First-principles data

Q: What does LDA give for a neutral oxygen-site vacancy in InOY₃ (P6₃/mmc) (30-atom supercell, referenced to the pure elements) (remark: doubtful: it includes the strain energy of another functional's geometry)?
A: The formation energy is 6.64 eV.

Q: What does GGA-PBEsol give for the neutral hydrogen interstitial in CdSe₂Sn (P1̄) (24-atom supercell, referenced to the pure elements)?
A: The formation energy is 1.23 eV.